Simulation summary

| Compound | Theory | Remark | Energy difference between substitutional Cr and the most stable state of Cr there [eV] | Energy of substitutional Cr paired with an Au-site vacancy, relative to the lowest-energy Cr state there [eV] |
|---|---|---|---|---|
| lattice diffusion of Cr in fcc Au | RPBE | the same calculation in r2SCAN missed its lab check | 0.00 | 0.29 |